[HSE06 ΔSCF on r2SCAN+rVV10 geometries] amorphous SiO2 surface with OH at an areal density of 4.1 nm⁻², Cl atom (bonded to Al; accepting an H bond from O; one of 2 alike) of intact adsorbed AlMeCl2, adsorbed at a surface density of 0.69 × 10¹⁴ per cm² (remark: not checked against measurements; one small patch, and a learned potential made the glass; the surface is metastable, as it has a lower form): core-level Cl 2p3/2 binding-energy shift (relative to Cl bonded to Al in gaseous AlMeCl2) = -1.07 eV
[PBEsol ΔSCF on r2SCAN+rVV10 geometries] bare Ru(0001) surface, Cl atom (bonded to 3 Ru of the surface) of reacted SiMeCl3 (split into CH3Cl2Si (on Ru) and Cl (on Ru)), adsorbed at a surface density of 0.99 × 10¹⁴ per cm² (remark: not checked against measurements; other products may be lower): core-level Cl 2p3/2 binding-energy shift (relative to Cl bonded to Si in gaseous SiMeCl3, after adding the adsorbate-free surface's work function) = -2.10 eV
[HSE06 ΔSCF on r2SCAN+rVV10 geometries] bare GaN(10-10), Cl atom (in Cl3Hf; bonded to Hf, and to Ga of the surface; one of 2 alike) of the adsorbed product of the step HfCl4 → HfCl3* + Cl*, coverage 1.01 per nm² (remark: not checked against measurements; the product may have lower forms): Cl 2p3/2 BE shift (reference: Cl attached to Hf in HfCl4 vapor) = -1.87 eV
[PBEsol ΔSCF on r2SCAN+rVV10 geometries] bare Rh(111) surface, Cl atom (bonded to H, and to Rh of the surface) of intact adsorbed HCl, adsorbed at a surface density of 1.01 × 10¹⁴ per cm² (remark: not checked against measurements; at best metastable, as a reacted form is lower): ΔBE(Cl 2p3/2) vs. Cl bonded to H in HCl(g) (adsorbate-free surface work function Φ added) = -1.87 eV
[HSE06 ΔSCF on r2SCAN+rVV10 geometries] bare (-111) surface of monoclinic HfO2, Cl atom (in Cl4Si2; bonded to Si; one of 2 alike) of reacted Si2Cl6 (split into Cl4Si2 (on Hf and O) and 2 × Cl (on Hf)), adsorbed at a surface density of 0.76 × 10¹⁴ per cm² (remark: not checked against measurements; other products may be lower): Cl 2p3/2 BE shift (reference: Cl attached to Si in Si2Cl6 vapor) = -0.88 eV
[PBEsol ΔSCF on r2SCAN+rVV10 geometries] bare W(110), Cl atom (bonded to 3 W of the surface; one of 3 alike) of reacted Si(nPr)Cl3 (split into C3H7Si (on W) and 3 × Cl (on W)), coverage 0.88 per nm² (remark: not checked against measurements; other products may be lower): core-level Cl 2p3/2 binding-energy shift (relative to Cl bonded to Si in gaseous Si(nPr)Cl3, after adding the adsorbate-free surface's work function) = -1.51 eV
[HSE06 ΔSCF on r2SCAN+rVV10 geometries] AlN(0001) with NH3 adsorbed on a quarter of the first-layer Al atoms and NH2 on all the others, Cl atom (in Cl5Si2; bonded to Si; one of 5 alike) of reacted Si2Cl6 (split into Cl5H2NSi2 (with NH2 from the slab, with no bond to the surface) and Cl (on Al)), adsorbed at a surface density of 1.00 × 10¹⁴ per cm² (remark: not checked against measurements; the slab has an unscreened polarization field; other products may be lower): Cl 2p3/2 BE shift (reference: Cl attached to Si in Si2Cl6 vapor) = -1.84 eV
[r2SCAN ΔSCF on r2SCAN+rVV10 geometries] clean amorphous InGaZnO4 surface, Cl atom (in BCl2; bonded to B) of reacted BCl3 (split into BCl2 (on O and Zn) and Cl (on Ga)), adsorbed at a surface density of 0.86 × 10¹⁴ per cm² (remark: not checked against measurements; one small patch, and a learned potential made the glass; other products may be lower): Cl 2p3/2 BE shift (reference: Cl attached to B in BCl3 vapor) = -0.97 eV, Cl 2p3/2 binding-energy shift excluding final-state relaxation, relative to Cl bound to B in gaseous BCl3 = -0.01 eV, final-state effect on the Cl 2p3/2 core-electron binding energy shift from Cl bonded to B in gaseous BCl3 = -0.96 eV
[r2SCAN ΔSCF on r2SCAN+rVV10 geometries] clean RuAl(110) slab, Cl atom (bonded to Al and 2 Ru of the surface) of reacted BCl3 (split into BCl2 (on Ru) and Cl (on Al and Ru)), adsorbed at a surface density of 1.00 × 10¹⁴ per cm² (remark: not checked against measurements; other products may be lower): ΔBE(Cl 2p3/2) vs. Cl bonded to B in BCl3(g) (adsorbate-free surface work function Φ added) = -3.27 eV, initial-state contribution to the chlorine 2p3/2 chemical shift from chlorine bonded to boron in BCl3 vapour, corrected by adding the adsorbate-free substrate's work function = 0.20 eV, Cl 2p3/2 final-state shift (screening part only) vs. B-bonded Cl in BCl3(g), after adding the adsorbate-free surface work function = -3.47 eV
[RPBE ΔSCF on r2SCAN+rVV10 geometries] TiN(111) with a complete O monolayer at the would-be N positions and 1/3 ML of H bound to O, Cl atom (bonded to Mo, and to Ti of the surface; accepting an H bond from O; one of 2 alike) of intact adsorbed MoCl5, adsorbed at a surface density of 1.08 × 10¹⁴ per cm² (remark: not checked against measurements; an idealized termination; may be in another magnetic state; a bond of the surface opens): ΔBE(Cl 2p3/2) vs. Cl bonded to H in HCl(g) (adsorbate-free surface work function Φ added) = -6.27 eV
[r2SCAN ΔSCF on r2SCAN+rVV10 geometries] β-Si3N4(0001) with 6.0 OH and 6.0 NH per nm², Cl atom (bonded to Hf; accepting an H bond from N, accepting an H bond from O; one of 4 alike) of intact adsorbed HfCl4, coverage 0.67 per nm² (remark: not checked against measurements; the surface is metastable, as it has a lower form; a bond of the surface opens): Cl 2p3/2 BE shift (reference: Cl attached to Hf in HfCl4 vapor) = -1.74 eV, Cl 2p3/2 binding-energy shift excluding final-state relaxation, relative to Cl bound to Hf in gaseous HfCl4 = -0.72 eV, final-state effect on the Cl 2p3/2 core-electron binding energy shift from Cl bonded to Hf in gaseous HfCl4 = -1.02 eV
[RPBE ΔSCF on r2SCAN+rVV10 geometries] clean NiSi(010) slab (Miller indices referred to the Pnma cell with b shortest), Cl atom (in Cl4Si2; bonded to Si, and to Ni of the surface) of reacted Si2Cl6 (split into Cl4Si2 (on Ni and Si) and 2 × Cl (on Si)), adsorbed at a surface density of 0.89 × 10¹⁴ per cm² (remark: not checked against measurements; the thin slab distorts; the surface is metastable, as it has a lower form; other products may be lower): ΔBE(Cl 2p3/2) vs. Cl bonded to Si in Si2Cl6(g) (adsorbate-free surface work function Φ added) = -2.75 eV